First-principles data

With r²SCAN+U, we obtain for wolframite-type nickel(II) molybdate in P2/c, monoclinic (element: Li) a mean binding energy of Li in the voids of 2.04 eV, a mean voltage on filling with Li of 2.04 V, a swelling on filling with Li of 8.2 %, a Li atoms taken up per formula unit of 1 and an energy above rivals once filled with Li of 128 meV per atom.
With r²SCAN+U, we obtain for Ni7O8 in Fm-3m, cubic (element: Li) a mean binding energy of Li in the voids of 3.20 eV, a mean voltage on filling with Li of 3.20 V, a swelling on filling with Li of 0.7 % and an energy above rivals once filled with Li of 10 meV per atom.
Calculations on Sr3Si2As4 in C2/c, monoclinic (element: Li) with HSE06 yield a mean binding energy of Li in the voids of 0.11 eV, a mean voltage on filling with Li of 0.11 V, a swelling on filling with Li of 12.2 %, an energy above rivals once filled with Li of 137 meV per atom and a calculated band gap once filled with Li of 1.05 eV.
Calculations on ZrOTe in P4/nmm (element: Li) with HSE06 yield a mean binding energy of Li in the voids of 0.71 eV, a mean voltage on filling with Li of 0.71 V, a swelling on filling with Li of 5.6 % and a calculated band gap once filled with Li of 0.00 eV.
Calculations on monoclinic aluminum orthoniobate (element: Li) with HSE06 yield a mean binding energy of Li in the voids of 0.90 eV, a mean voltage on filling with Li of 0.90 V, a swelling on filling with Li of 5.2 %, an energy above rivals once filled with Li of 137 meV per atom and a calculated band gap once filled with Li of 1.30 eV.
Calculations on 1T'-tantalum(IV) telluride (element: Li) with r²SCAN+D4 yield a mean binding energy of Li in the voids of 1.38 eV, a mean voltage on filling with Li of 1.38 V, a swelling on filling with Li of 12.0 %, a Li atoms taken up per formula unit of 0.67 and an energy above rivals once filled with Li of 32 meV per atom.